DFT results

[B3LYP-D4/C-PCM with no outer waters] [Ta(C₂H₂O₃)(OH)₃(H₂O)] in aqueous solution, distorted octahedral, singlet, ligand bound by 1 alcohol O and 1 carboxyl O; ligand, in any protonation state: glycolate: bond length from Ta to the ligand's alcohol O = 1.950 Å, bond length from Ta to the ligand's carboxyl O = 2.123 Å, shortest bond length from Ta to hydroxide = 1.915 Å, longest bond length from Ta to hydroxide = 1.930 Å, bond length from Ta to water = 2.299 Å